Calculated properties

Compound  Space group  Theory  V/N [Å³ per atom]
TiSbSe2Te2  Pm  DFT-PBE  30.5